{"formula": "gas-phase DI channel e⁻ + FeH(CO)3 → 2e⁻ + Fe(CO)3⁺ + H", "xc": "CCSD(T)//ωB97X-D3(BJ)", "remark": "not checked against measurements; some of this molecule's thresholds have a large triples correction", "thermochemical onset at 0 K [eV]": 9.88}
{"formula": "clean Ta(110)", "case": "Si atom (in SiH3; bonded to 3 H, and to 3 Ta of the surface) of the adsorbed product of the step SiH4 → SiH3* + H*, coverage 0.81 per nm²", "xc": "PBEsol ΔSCF on r2SCAN+rVV10 geometries", "remark": "not checked against measurements; the product may have lower forms", "E_B(Si 2p3/2) + Φ(adsorbate-free surface) − E_B(Si 2p3/2 of Si bonded to 4 H in gas-phase SiH4) [eV]": -2.68}
{"formula": "interstitial-type O defect near the boundary of non-crystalline HfO2 on non-crystalline Al2O3", "case": "5.5 Å into the amorphous Al2O3 from interface 1, bonded to 1 Al + 1 O at charge +1, bonded to 3 Al at charge -2", "xc": "HSE06 hybrid DFT", "remark": "one site in one model; a metastable level; not converged with the cell's size; this method missed its lab check; includes rebonding", "vertical trap level E_T − E_V(a-HfO2) for charge -1 → -2 [eV]": 3.99, "structural relaxation energy after vertical charging, q = -1 to q = -2 [eV]": 2.32, "mass-weighted displacement ΔQ between charge states -1 and -2 [amu^½ Å]": 5.3}
{"formula": "titanium diboride (TiB2)", "sg": "P6/mmm, hexagonal", "case": "vacancy-mediated Os diffusion, on Ti's site, paired with a vacancy of Ti", "xc": "optB86b-vdW on r2SCAN geometries", "remark": "not checked against measurements; activation energies built on it missed their lab check", "migration energy in the (001) plane [eV]": 5.83, "E_m (3D), upper bound [eV]": 8.95, "energy of the highest solute–vacancy exchange transition state above the lowest-energy solute–vacancy pair [eV]": 5.83}